Computed values

[RPBE//r2SCAN+rVV10] fluorinated rutile SnO2(110), with 9.3 F per nm², reaction Sn* + 4 F* + 4 Hacac(g) → Sn vacancy + Sn(acac)4(g) + 4 HF(g) at a top Sn atom (originally bonded to 5 O and 1 F), 1.29 nm² cell (remark: r2SCAN+rVV10 missed its lab check on which materials etch; sensitive to the slab's thickness): ΔE_overall per atom removed = 4.82 eV
[r2SCAN+rVV10] zincblende InP, chlorine interstitial (Cl(i)): dNN(Cl–P) at q = +1 = 2.19 Å, dNN(Cl–In) at q = -1 = 2.59 Å
[ωB97M-V/SMD//B3LYP-D4] oxidation of the Ge–Si bond in Ge(OSiH3)(SiH3)2-SiH3 (a cluster model of SiGe beneath its native oxide) by HO2⁻ in aqueous solution, 3 extra explicit H2O, [etchant] = 1 M, multistep oxidation pathway (remark: this method missed its lab check; the change with temperature is unreliable; ωB97M-V's barriers for Ge and SiGe are far above those from measured etch rates): maximum Gibbs energy rise from the reactants or any minimum to a later transition state at 80 °C = 31.1 kJ/mol, log10 k (Eyring, per bond, k in s⁻¹, 80 °C, 1 M etchant) = 8.3
[DLPNO-CCSD(T)/CBS//B3LYP-D4 plus ωB97M-V/SMD solvation] Ge-H oxidation of GeF3-H by HO2⁻(aq), 3 extra explicit H2O, [etchant] = 1 M, multistep oxidation pathway (remark: this method missed its lab check): G(TS4) − G(separated reactants) at 25 °C (TS4 involving 2 H transfers) = 13.4 kJ/mol, ΔG_IM4 relative to the sum of the isolated reactants (adduct, T = 25 °C) = 10.7 kJ/mol, Gibbs energy of the fifth transition state relative to the separated reactants (H-O forms, Ge-H breaks and O-O breaks, 25 °C) = 51.1 kJ/mol, Gibbs free energy change from the separated reactants to the product complex at 25 °C = -461.5 kJ/mol
[r2SCAN+rVV10//rev-vdW-DF2] cyclo[C(C(CH)(CH3))CHCHC(CH2)CHCH]* + O* → cyclo[C(C(C)(CH3))CHCHC(CH2)CHCH]* + OH* on Ru(0001) (remark: not checked against measurements): reaction energy with each species adsorbed separately = 0.43 eV
[r2SCAN-D4//ωB97X-D3(BJ)] gas-phase dissociative electron attachment e⁻ + AlCl2(dmae) → AlCl2⁻ + dmae, dmae: 2-dimethylaminoethoxo (remark: not checked against measurements): thermochemical threshold at 0 K = 3.57 eV
[r2SCAN+rVV10] Lu-doped, O-deficient tetragonal ZrO2 (P42/nmc) with Lu on 12.5% of cation sites and compensating vacancies on 3.12% of O sites, 0 GPa, Zr28Lu4O62 quasirandom supercell, single configuration (remark: not checked against measurements): calculated band gap (counting any defect levels) = 4.26 eV
[scalar-relativistic LDA] isolated neutral N–Lu diatomic system, lowest state found, impact parameter b = 0, vs. Ecm (remark: not checked against measurements): minimum internuclear distance at a collision energy of 1000 eV = 0.4527 Å, minimum internuclear distance at a collision energy of 3000 eV = 0.305 Å
[r2SCAN+rVV10] polar Pca2₁ HfO2 containing Mg on 9.38% of cation sites together with compensating O-site vacancies on 4.69% of O sites, mechanically free, single Hf29Mg3O61 SQS, monodomain, long axis as 1, polarization as 3, sign of P taken from the fluorite reference (remark: not checked against measurements; functionals disagree widely): effective piezoelectric coefficient d33,f of a clamped film along c = -2.16 pm/V
[ωB97X-D3(BJ)] gaseous NbO2F, name: fluorodioxoniobium: central atom–ligand distance d(Nb–O) = 1.702 Å, niobium–fluorine distance = 1.909 Å, F–Nb–O angle = 116 degrees, angle O-Nb-O = 108 degrees
[PBE0-D3(BJ)//ωB97X-D3(BJ)] gas-phase ligand-exchange route leading from MoO2Cl2 + SiH3N(CH3)2 to MoO2(N(CH3)2)Cl + SiH3Cl (remark: not checked against measurements): singlet TS enthalpy relative to isolated reactants (T = 298 K) = 13.4 kJ/mol
[scalar-relativistic r2SCAN] isolated neutral Ti–Tl diatomic system, energetically lowest electronic state obtained: highest occupied orbital eigenvalue εH at 0.7 Å = -3.42 eV, highest occupied orbital eigenvalue εH at 0.8 Å = -2.26 eV, highest occupied orbital eigenvalue εH at 0.9 Å = -3.60 eV, highest occupied orbital eigenvalue εH at 1 Å = -3.64 eV, highest occupied orbital eigenvalue εH at 1.1 Å = -3.57 eV, highest occupied orbital eigenvalue εH at 1.2 Å = -3.95 eV
[HSE06-D3(BJ)//r2SCAN+rVV10] fluorinated bixbyite Y2O3(111), with 3.1 F per nm², reaction Y(acac)* + F* + Sn(acac)2(g) → Y(acac)2* + SnF(acac)(g) at a top Y atom (originally bonded to 3 O and 3 F), 1.94 nm² cell (remark: not checked against measurements; a state may be metastable): ΔE_rxn for the ligand-uptake step = -0.18 eV
[r²SCAN] wurtzite AlN with Si on 6.25% of the cation sites and compensating vacancies on 2.08% of the cation sites, stress-free, one quasi-random Al44Si3N48 cell, single domain (remark: not checked against measurements): C11 = 396 GPa, C12 = 133 GPa, C13 = 101 GPa, C33 = 374 GPa, C44 = 120 GPa
[HSE06//r2SCAN+rVV10] β-Ga2O3(010) prehydroxylated to 5.8 terminal and 5.8 bridging OH per nm² and then modified by exchanging 11.6 OH per nm² for Br, reaction OH(surface) + HBr(g) → Br(surface) + H2O(g), cell area 1.37 nm² (remark: not checked against measurements; a rebuilt layer, which a real surface needn't reach): mean reaction energy between zero coverage and this coverage = -0.09 eV, interval-averaged reaction energy (coverage from 8.7/nm² to the current coverage) = 0.33 eV
[B2GP-PLYP-D3(BJ)//ωB97X-D3(BJ)] gas-phase ion-pair formation e⁻ + MoO2Cl(OiPr) → MoO2Cl⁻ + OiPr⁺ (rearranged) + e⁻ (remark: not checked against measurements; a ground state's spin is unsure): thermochemical threshold at 0 K = 7.85 eV
[B3LYP-D4/C-PCM] the fifth transition state in the aqueous cleavage of the Si-N bond of Si(NH2)2F-NHSiH3 (a cluster model of silicon nitride) by water (helped by NH4⁺), 3 further explicit waters, etchant at 1 mol/L, associative path; at this point: Si-O forms and H transfer: Si(central)–N(leaving) bond length = 1.730 Å, imaginary frequency (absolute value) = 62 cm-1, Si-O distance (forming bond) = 2.551 Å, angle between the forming bond and the leaving-group bond = 177 degrees
[r2SCAN+rVV10] single Mo adatom on one pseudomorphic layer of Ru grown on Cu(111) (remark: not checked against measurements; the adatom is partly embedded, or the surface buckles under it; the slab's magnetism may be an artefact; the added element's arrangement is assumed): hopping barrier along the easiest diffusion direction = 0.817 eV
[transition-state theory on HSE06-D3(BJ)//r2SCAN+rVV10] a-HfO2 (6.7 OH/nm²), reaction RuCp2 → Ru(C5H5)* + C5H5* (RuCp2 = bis(cyclopentadienyl)ruthenium), surface cell area 1.19 nm², p = 10 Pa (remark: r2SCAN+rVV10 missed its lab check on sticking probabilities; a higher saddle may lie on the way; a lower path may exist; crowded by its periodic images; one patch of a glass that a learned potential made; the saddle covers only part of the step; the saddle may be that of another motion; with estimated vibrations): log10(k/s⁻¹) from the adsorbed state at 250 °C = -14.7
[PBEsol on r2SCAN+rVV10 geometries] perovskite modification of BaTiO3, commensurate (001) film on SrVO3, space group P4mm, indexed on the pseudocubic cell with a ≤ b (remark: this method missed its lab check): aa component of the electronic dielectric tensor = 6.00, clamped-ion permittivity along the b axis = 6.00, high-frequency dielectric constant along c = 4.98
[r²SCAN] Cl segregant at the Ti-terminated Ir(111)/TiN(111) coincidence interface, one solute atom per 1.02 nm², with TiN strained 0.8% and 0.8% to fit a 16:13 surface-cell match at 13.9° rotation (remark: this method missed its lab check; an idealized interface, with no sites tried inside the TiN; the conductor would break within itself first): Δ(2γ_int) per solute atom in the Rice-Wang model, solute on the Ir fracture surface (negative = embrittling) = -4.64 eV, change in work of separation per unit area (solute on the Ir fracture surface) = -0.73 J/m2
[PBEsol ΔSCF on r2SCAN+rVV10 geometries] (101) surface of α-cristobalite SiO2 with a single-silanol density of 4.9 nm⁻², C atom (in C8H23HfN4; bonded to 3 H and N; C-N 1.47 Å; one of 2 alike) of the adsorbed product of the step O-Hf(NEtMe)3* + Me2NNH2 → O-Hf(NEtMe)2(NHNMe2)* + HNEtMe (earlier: Hf(NEtMe)4 binds at O-H and loses NEtMe as HNEtMe), surface concentration Γ = 0.61 nm⁻² (remark: its lab check passed, but had no case like this; the product may have lower forms): C 1s core-electron binding energy (CEBE) from the adsorbate-free substrate's vacuum level on a scale anchored to one measured line = 291.17 eV
[PBEsol on r2SCAN geometries] Ta2N (P-31m), aluminum diffusing by the vacancy mechanism, substitutional on the Ta site, paired with a Ta vacancy, chemical potentials limited by the elemental phases or spontaneous vacancy formation, competing compounds neglected (remark: the same calculation in r2SCAN missed its lab check; diffusion in real samples may be far faster): diffusion activation energy at the equilibrium vacancy concentration under Ta-rich conditions = 6.23 eV, diffusion activation energy at the equilibrium vacancy concentration under N-rich conditions = 4.64 eV
[r²SCAN] fcc Rh(111) with a single S adatom per supercell, in-plane cell area 100 Å² (remark: not checked against measurements): k∥-conserving fraction of electron reflection = 0.66, probability of electron reflection into another band = 0.40